Crystal	System	Theory	Remark	in-plane σ$_{bulk}$ parallel to the 5.01 Å cell edge at the same strain (σ > 0 in tension) [GPa]	Tension-positive in-plane stress of the strain-matched bulk at right angles to the 5.01 Å cell edge [GPa]	Bulk shear stress magnitude τ at the same strain (in-plane, along the 5.01 Å cell edge) [GPa]
a free-standing (110) film of 6 cation layers cut from tetragonal (P42/nmc) ZrO2	indexed on a 3.6 × 3.6 × 5.2 Å cell, at -1.5% biaxial strain, bare	r²SCAN+rVV10	not checked against measurements	-8.00	-5.96	0.00